First-principles data

first intermediate in the aqueous cleavage of the Hf-O bond of Hf(OH)F2-OHf(OH)3 (a cluster model of HfO2) by HF with H3O⁺, 3 further explicit waters, etchant at 1 mol/L, its parts already together, a path on which the metal first binds the new group; at this point: with the bond whole and a new group other than water on the metal | B3LYP-D4/C-PCM | Hf–O distance to the leaving group: 1.961 angstrom